1. the reaction Al(CH3)2Cl* + RhCl(PF3)2* → Al(CH3)2Cl2* + Rh(PF3)2* on Al/Rh-terminated RhAl(110): RPBE//rev-vdW-DF2 (remark: only an estimate, as no saddle converged; further bonds break past the saddle) activation barrier from reactants adsorbed at infinite separation 1.60 eV